Computed values

According to PBE0-D3(BJ), gaseous MoO2(OH)2 has a shortest Mo-O distance (centre to ligand) of 1.673 Å, a longest Mo-O distance (centre to ligand) of 1.873 Å, an intrinsic atomic orbital charge on the central Mo of 1.84 e and a Bader charge on the central Mo of 2.72 e.

At the ωB97X-D3(BJ) level, gaseous MoO(acac) (name: (acetylacetonato)oxomolybdenum) (remark: a ground state's spin is unsure) shows a shortest Mo-O distance (center to ligand) of 1.659 Å, a longest Mo-O distance (center to ligand) of 1.998 Å, a smallest O-Mo-O angle of 91 degrees and a largest O-Mo-O angle of 135 degrees.

At the ωB97X-D3(BJ) level, gaseous MoO2HCl⁺ (doublet, rearranged, cation of: chlorohydridodioxomolybdenum) shows a shortest Mo-O distance of 1.623 Å, a Mo-H distance of 2.654 Å and a Mo-Cl distance of 2.176 Å.

According to ωB97X-D3(BJ), gaseous MoO2ClBr⁺ (doublet, cation of: bromochlorodioxomolybdenum) has a shortest Mo-O distance (center to ligand) of 1.642 Å, a longest Mo-O distance (center to ligand) of 1.649 Å, a Mo-Cl distance of 2.198 Å, a Mo-Br distance of 2.579 Å, a Br-Mo-Cl angle of 117 degrees and a smallest Br-Mo-O angle of 99 degrees.